DFT results

Calculations on Fe migration by the interstitial mechanism in C (Fd-3m) (path: the lowest for long-range travel, charge +1) with r2SCAN yield an activation energy for migration of 1.36 eV.
With r2SCAN, we obtain for Si diffusing by the vacancy mechanism in MoN (molybdenum mononitride) (Pnma, no. 62) (substituting for Mo, with an Mo vacancy partner, cell setting b < c < a) (remark: not checked against measurements; the perfect host can distort, which makes this less sure; a structure wasn't relaxed in its final electronic state; activation energies built on it missed their lab check) a migration energy along [010] of 3.55 eV, an upper bound on the 3D migration barrier of 3.71 eV and a highest transition-state energy among the impurity hops, referenced to the ground-state impurity–vacancy complex of 3.55 eV.
Calculations on C_i migration in monoclinic hafnium(IV) oxide (path: the lowest for long-range travel along one line, charge +4) with PBEsol (remark: not checked against measurements) yield an activation energy for migration of 0.53 eV.
Calculations on diffusion of the Cr_Ir-v_Ir complex in face-centered cubic iridium (path: the lowest for long-range travel) with PBEsol yield an activation energy for migration of 2.52 eV.
With PBEsol, we obtain for the Mo adatom on bcc Mo(110) (in a larger cell of 126 sites, ideal cut) (remark: the same calculation in r2SCAN missed its lab check) a migration barrier along [001] of 0.62 eV and a hopping barrier across [001] of 0.62 eV.
Calculations on In diffusing by the vacancy mechanism in NiSi (nickel monosilicide) (Pnma, no. 62) (Si-site species + V_Si pair, cell setting with b < a < c) with PBEsol on r2SCAN geometries (remark: not checked against measurements; an upper bound; activation energies built on it missed their lab check) yield a migration energy along [010] of 1.60 eV, an upper bound on the 3D migration barrier of 1.89 eV and a highest transition-state energy among the impurity hops, referenced to the ground-state impurity–vacancy complex of 0.42 eV.
With PBEsol, we obtain for diffusion of the N_O-v_O complex in wurtzite beryllium monoxide (P6_3mc, no. 186) (path: the lowest for long-range travel within one plane, charge +1) (remark: not checked against measurements) an activation energy for migration of 2.43 eV.
Calculations on Al_Zr-V_Zr pair in Al3Zr (zirconium trialuminide) (I4/mmm, no. 139) (Strukturbericht D0_23) with RPBE (remark: the same calculation in r2SCAN missed its lab check on diffusion in compounds; a lower path may exist) yield a migration barrier perpendicular to the c axis of 3.11 eV, an activation enthalpy of diffusion perpendicular to c, ΔHf + ΔHm, at stoichiometry and 300 °C of 6.29 eV, an Em along c of 4.61 eV and an Ea of diffusion along [001], formation energy included, stoichiometric material at 300 °C of 7.78 eV.
With RPBE, we obtain for diffusion of the interstitial C in bulk L12 Al3Sc (remark: not checked against measurements) a diffusion barrier of 1.75 eV.
Calculations on Hf migration by the interstitial mechanism in wurtzite AlN (P63mc) (path: the lowest for long-range travel within one plane, charge +2) with PBEsol (remark: not checked against measurements) yield an activation energy for migration of 2.24 eV.
Calculations on Al di-vacancy in Al (aluminium) (Fm-3m, no. 225) with r2SCAN (remark: this method missed its lab check on diffusion in compounds, but not in pure metals) yield an activation energy for migration of 0.45 eV, a sum of the defect formation and migration energies of 1.90 eV and a diffusion barrier with the lowest metastable state along the pathway as the energy zero of 0.38 eV.
Calculations on In_i migration in cuprite (red copper oxide) (path: the lowest for long-range travel, charge +1) with PBEsol (remark: not checked against measurements) yield an activation energy for migration of 0.26 eV.